Crystal & Case & Functional & Remark & Quadrupole coupling C_Q of ¹⁷O [MHz] & Field-gradient asymmetry η \\
\hline
a-InGaZnO$_{4}$ cooled at a rate of 270 × 10¹² K/s & O atom (bonded to 2 In and 1 Zn; 3.99 Å from the defect) at an O vacancy (charge +2; the missing O was bonded to 1 In, 1 Ga and 1 Zn; nearest metals Zn at 2.1 Å, In at 2.5 Å, Ga at 3.0 Å, Ga at 3.1 Å and Ga at 3.5 Å) & r2SCAN meta-GGA & such values missed their lab check; a learned potential made the glass & 5.17 & 0.09 \\